Simulation summary

r2SCAN on HSE06 geometries gives Al on Si's site next to C on Si's site in β-Si3N4 (P63/m) (charge 0, spin 1/2, about C1 symmetry, nucleus: N with 3 Si at 1.74 to 1.75 Å, 2.82 Å from the atom with the most spin) a quadrupole coupling eQVzz/h of ¹⁴N of -1.94 MHz and a net spin on the atom (in its Voronoi cell) of 0.058 electrons.